Q: What does HSE06 give for an O vacancy with added H near the Al$_2$O$_3$/GaN(0001) interface (a-Al$_2$O$_3$/GaN(0001) Ga-face, interface 1, 2.7 Å into the a-Al$_2$O$_3$) (remark: one site in one model; a metastable level; includes a wider rearrangement of the stack; this method missed its lab check)?
A: The transition level above valence band of GaN (0/-1) is 2.77 eV.

Q: What does HSE06 give for a V_N–H complex near the Si$_3$N$_4$/polar GaN interface (a-Si$_3$N$_4$/GaN(000$\bar{1}$) N-face, interface 2, 1.4 Å into the a-Si$_3$N$_4$) (remark: one site in one model; one charge is only metastable; the passivant doesn't stay bonded at the defect; its depth differs with its charge; this method missed its lab check)?
A: The transition level above valence band of GaN (+2/+1) is 4.39 eV.

Q: What does HSE06 give for Ga on Si's site near the interface of SiO2 on the polar faces of GaN (1.3 Å into the amorphous SiO2 from interface 2, the N face, (000-1), of GaN against SiO2, at a site bonded to 1 N + 3 O) (remark: one site in one model; a metastable level; this method missed its lab check)?
A: The transition level above valence band of GaN (0/-1) is 0.72 eV, the transition level below conduction band of GaN (0/-1) is 2.49 eV, the transition level above valence band of amorphous SiO2 (0/-1) is 1.76 eV and the transition level below conduction band of amorphous SiO2 (0/-1) is 5.71 eV.

Q: What does HISS give for nitrogen vacancy near the HfO$_2$/GaN(0001) interface (1.5 Å inside GaN from interface 1, HfO$_2$/GaN on the (0001) Ga face) (remark: one site in one model; one charge is only metastable; the same calculation in HSE06 missed its lab check)?
A: The transition level above valence band of GaN (-1/-2) is 4.35 eV, the transition level above valence band of GaN (-1/-3) is 4.36 eV and the transition level above valence band of GaN (-2/-3) is 4.38 eV.

Task: estimate the HISS result for an O vacancy with added N near the interface of Al2SiO5 on GaN(0001) (0.8 Å into the amorphous Al2SiO5 from interface 1, the Ga face, (0001), of GaN against Al2SiO5) (remark: one site in one model; a metastable level in HSE06; the same calculation in HSE06 missed its lab check).
Answer: transition level above valence band of GaN (+2/+1) 2.23 eV and transition level above valence band of GaN (+1/0) 0.92 eV

Task: estimate the TASK result for an Al vacancy near the interface of pseudomorphic Al0.5Ga0.5N on GaN(0001) (1.0 Å into the Al0.5Ga0.5N from interface 2, the N face, (000-1), of GaN against Al0.5Ga0.5N, at a site bonded to 4 N) (remark: one site in one model; the defect moves or rebonds away from this site; not converged with the cell's size; the same calculation in HSE06 missed its lab check).
Answer: transition level above valence band of GaN (+3/0) 0.03 eV